SrEu2(AsO4)2 in R-3m
functional: r2SCAN+U
avg. spin mag. moment per Eu (own + induced): 6.99 Bohr magnetons

Y2ScAs2 in P4/mbm
functional: DFT-r2SCAN
avg. spin mag. moment per Sc (own + induced): 0.75 Bohr magnetons

PdSbO4 in Cmmm
functional: DFT-r2SCAN
avg. spin mag. moment per Pd (own + induced): 0.72 Bohr magnetons

Rb3GdAs2S8 in C2/c
functional: r2SCAN+rVV10
avg. spin mag. moment per Gd (own + induced): 7 Bohr magnetons

CuSO4·3H2O in Cc
functional: r2SCAN+U
avg. spin mag. moment per Cu (own + induced): 1 Bohr magnetons

CeCoO3 in Cmcm
functional: r2SCAN+U
avg. spin mag. moment per Co (own + induced): 3 Bohr magnetons

NiPt(NH3)4(C2O4)2·4H2O in I222
functional: r2SCAN+U+rVV10
avg. spin mag. moment per Ni (own + induced): 2 Bohr magnetons

CdMnCr4S8 in F-43m
functional: DFT-r2SCAN
avg. spin mag. moment per Mn (own + induced): 5 Bohr magnetons
avg. spin mag. moment per Cr (own + induced): 3 Bohr magnetons

KNaIrBr6 in P312
functional: DFT-r2SCAN
avg. spin mag. moment per Ir (own + induced): 0.99 Bohr magnetons

CoPd3O6 in Cmmm
functional: r2SCAN+U
avg. spin mag. moment per Co (own + induced): 3 Bohr magnetons

Tl2RuCl4F2 in C2/m
functional: r2SCAN+rVV10
avg. spin mag. moment per Ru (own + induced): 2 Bohr magnetons

Sr3CaFe4O12 in P4/mmm
functional: DFT-r2SCAN
avg. spin mag. moment per Fe (own + induced): 3.89 Bohr magnetons

MgZn2MnS4 in I-42m
functional: DFT-r2SCAN
avg. spin mag. moment per Mn (own + induced): 5 Bohr magnetons

PrCoSi in P4/nmm
functional: DFT-r2SCAN
remark: With all its spins parallel, the crystal lies 9.2 meV per spin above this order in r2SCAN, which is far less than in the model. So its spins don't follow the model, and none of these values can be relied on
avg. spin mag. moment per Co (own + induced): 0.50 Bohr magnetons

Nb3Cr2Mn7 in R-3m
functional: DFT-r2SCAN
avg. spin mag. moment per Cr (own + induced): 2.39 Bohr magnetons

K2NaCrH6 in Fm-3m
functional: DFT-r2SCAN
avg. spin mag. moment per Cr (own + induced): 3 Bohr magnetons

Ti2Br3Cl3 in Pm
functional: r2SCAN+U+rVV10
avg. spin mag. moment per Ti (own + induced): 1 Bohr magnetons

RbK2(CO3)2 in R-3m
functional: DFT-r2SCAN
avg. spin mag. moment per O (own + induced): 0.17 Bohr magnetons

Ra2CuHgO4 in P4/mmm
functional: DFT-r2SCAN
avg. spin mag. moment per Cu (own + induced): 0.60 Bohr magnetons

Ac3Ni2AlO9 in P-3m1
functional: DFT-r2SCAN
avg. spin mag. moment per Ni (own + induced): 1 Bohr magnetons

VZn in P4/mmm
functional: DFT-r2SCAN
remark: With all its spins parallel, the crystal lies 176 meV per spin above this order in r2SCAN, which is far less than in the model. So its spins don't follow the model, and none of these values can be relied on
avg. spin mag. moment per V (own + induced): 1.74 Bohr magnetons

CaMnO3 in Cmcm
functional: DFT-r2SCAN
avg. spin mag. moment per Mn (own + induced): 2.92 Bohr magnetons

AgRuCl6 in R-3
functional: DFT-r2SCAN
avg. spin mag. moment per Ru (own + induced): 3 Bohr magnetons

AuCrS2 in R-3m
functional: DFT-r2SCAN
avg. spin mag. moment per Cr (own + induced): 3 Bohr magnetons